shorted metal-ferroelectric-metal structure of Pca2_1 Hf$_{0.5}$Zr$_{0.5}$O$_{2}$(111) with Ru(0001) as top and bottom electrodes, 6 cation planes thick, ordered alloy, hcp Ru strained to fit the film, abrupt single-domain model, polarization counted from cubic fluorite, with Zn in place of all the outermost cations and 1 O removed for each outermost cation at its top interface, at the top electrode by LDA on r2SCAN+rVV10 geometries (remark: the same calculation in r2SCAN+rVV10 missed its lab check; includes any change in the interface's bonding) => change in electron barrier height on polarisation reversal (pointing away from the electrode minus towards it) 0.31 eV
gas-phase Y(OAc)2⁺ production via e⁻ + Y(OAc)3 → Y(OAc)2⁺ + OAc + 2e⁻ by PBE0-D3(BJ)//ωB97X-D3(BJ) (remark: not checked against measurements) => thermodynamic energy threshold E$_{thr}$ at 0 K 11.06 eV
interfacial As dangling bond backed by two Ga and one Al, with Cl added, in Al$_{2}$O$_{3}$ on As-terminated GaAs(001), site in GaAs, distance to interface 2 = 1.0 Å, lower (001) face with As termination, next to Al$_{2}$O$_{3}$ by HSE06 (remark: one site in one model; the site was built around H, so may be tight; a lower structure may be missing; the passivant also bonds to other atoms; not checked against measurements) => E$_{pass}$ (vs. Cl$_{2}$ molecules, E$_{F}$ at GaAs midgap, exothermic if negative) -0.32 eV, ΔE$_{pass}$ for HCl → 1/2 H$_{2}$ passivation (exothermic < 0), E$_{F}$ at midgap of GaAs 0.66 eV
clean (2 × 1) Si(001) surface, band of the Si-H stretch of SiH bonded to three Si (one mode per cell) at the reacting site after the step Ge2H6(g) → Ge2H5* + H* (at neighbouring atoms of two dimers in one row (bare Si and bare Ge)), computational cell 2.4 nm² in area by rev-vdW-DF2 (remark: the product may have lower forms) => mean bond length ⟨r⟩ of the stretching bonds 1.510 angstrom
β-Si$_{3}$N$_{4}$(0001) with NH$_{2}$ at 6.0 × 10¹⁴ cm⁻² and NH at 6.0 × 10¹⁴ cm⁻², reaction N-SiH3* + N2H4 → N-SiH2(NHNH2)* + H2 (co-reactant's ligand exchange; following N-H* + SiH3(NiPr2) → N-SiH3* + HNiPr2; the grafted Si is bonded to one NH of the surface), simulation box cross-sectional area: 1.50 nm2 by r2SCAN+rVV10 => post-reaction bond distance R(Si-N) of the newly formed bond 1.74 angstrom, post-reaction bond distance R(H-N) of the newly formed bond 1.01 angstrom
zinc blende indium phosphide, C replacing P adjacent to Se replacing P, charge 0, Cs symmetry, local vibrational mode: the highest of 3, mainly a stretch of In-C by r2SCAN => fraction of the mode's kinetic energy localized on the defect's C atom 0.95, modal KE fraction (In neighbour, 2.20 Å from defect C) 0.03, tilt of the defect C atom's oscillation direction away from ⟨100⟩ 27 degrees
additional hafnium atom in the amorphous Ti$_{35}$Al$_{15}$N$_{50}$ matrix, starting positions at the largest voids, after relaxation, mean over sites by PBEsol on r2SCAN geometries (remark: the same calculation in r2SCAN missed its lab check; a learned potential made the glass; other atoms move most in some hops; single hops understate the barrier to diffusion) => single-hop diffusion barrier, easiest hop 1.90 eV
H/Al$_{3}$Ta(110) (adatom, Al-terminated surface, preadsorbed N(CH$_{3}$)$_{2}$ at 3.6 nm⁻²), slab area 1.4 × 10⁻¹⁴ cm² per cell by optB88-vdW//rev-vdW-DF2 (remark: the same calculation in rev-vdW-DF2 missed its lab check on clean surfaces) => energy of formation from H$_{2}$(g) -0.30 eV, ΔE$_{ads}$ relative to the clean surface (positive = weaker adsorption) -0.35 eV
bare, unpassivated ($\bar{1}$11) surface of the monoclinic polymorph of HfO$_{2}$, W atom (in Cl5W; bonded to 5 Cl, and to O of the surface) of reacted WCl6 (split into Cl5W (on Hf and O) and Cl (on Hf)), coverage = 0.76/nm2 by r2SCAN+rVV10 (remark: other products may be lower) => d$_{min}$(W–Cl) 2.25 angstrom, longest W–Cl bond length 2.47 angstrom, adsorbate–surface W–O bond length 1.75 angstrom, height h above the top non-H atom of the adsorbate-free slab 2.6 angstrom
H–Ge(100)(2×1) with one Ge–H bond per dimer atom, Si atom (in SiH3; bonded to 3 H, and to Ge of the surface) of the adsorbed product of the step Ge-H* + SiH3(NiPr2) → Ge-SiH3* + HNiPr2, coverage = 0.78/nm2 by HSE06 ΔSCF on r2SCAN+rVV10 geometries (remark: its lab check passed, but had no case like this; the product may have lower forms) => Si 2p3/2 binding energy (referenced to the vacuum level of the adsorbate-free surface, calibrated to one measured line) 104.76 eV
bare Ru(0001), band of the antisymmetric C-H stretch of CH3 bonded to three Ru (2 modes per cell) at the reacting site after the step GaMe3 → GaMe2* + Me*, 1.0 nm² cell by r2SCAN+rVV10 (remark: the product may have lower forms) => mean bond length ⟨r⟩ of the stretching bonds 1.116 angstrom, Cartesian spring constant between the bonded atoms along the internuclear axis 24.9 eV/Å²
one additional F atom incorporated in an amorphous Ru$_{80}$P$_{20}$ matrix, single cell, highest saddle of the easiest percolating path, local environment Ru(2.09), Ru(2.16), Ru(2.19), Ru(2.24) Å, no ZPE by PBEsol on rescaled r2SCAN geometries (remark: not checked against measurements; for H in metallic glasses such barriers are mostly above the measured ones; a learned potential made the glass) => activation energy for permeation per atom relative to F$_{2}$ gas 1.26 eV, diffusion barrier 2.07 eV
rhombohedral antimony telluride, Br replacing Te, Wyckoff 3a site, 6-fold coordinated by Sb, mean neighbour distance 3.17 Å by DD-RSH-CAM => minimum Br–Sb interatomic distance in charge state +1 3.24 angstrom, displacement of Br from the lattice site in charge state +1 0.00 angstrom
SiH$_{3}$N(CH$_{3}$)$_{2}$* → N(CH$_{3}$)$_{2}$* + SiH$_{3}$* over NiSi(111) terminated by Ni and Si, cyclopentadienyl precoverage 1.9 nm⁻², slab area 1.54 × 10⁻¹⁴ cm² per cell by harmonic transition-state theory on rev-vdW-DF2 (remark: this method missed its lab check on clean surfaces' barriers; a lower path, on which other bonds change too, may exist; any barrier to entering the layer is left out; may be too fast, as any rise to the separated fragments isn't counted) => log10 of the reactive sticking probability at 300 °C, assuming no blocking by the layer -3.8
Al$_{2}$O$_{3}$(0001) (α phase, bare surface), band of the antisymmetric Mo-F stretch of F bonded to Mo (one mode per cell) at the reacting site after the step MoF6 → MoF5* + F*, computational cell 1.4 nm² in area by PBEsol (remark: not checked against measurements; the product may have lower forms; less sure, as it couples to atoms that were held; rough, from few k-points) => infrared intensity per cell, sum of the two in-plane polarizations 230 km/mol
interstitial hydrogen near the interface between amorphous Al$_{2}$O$_{3}$ and the underlying amorphous Si$_{3}$N$_{4}$, 4.6 Å from interface 1 in a-Al$_{2}$O$_{3}$, bonded to 1 O for q = +1 and to 1 Al for q = -1 by TASK (remark: one site in one model; a metastable level in HSE06; the H stays a proton, with its electrons on the stack's own atoms; its depth differs with its charge; the same calculation in HSE06 missed its lab check) => defect level (+1/0) above E$_{V}$ of a-Si$_{3}$N$_{4}$ 2.17 eV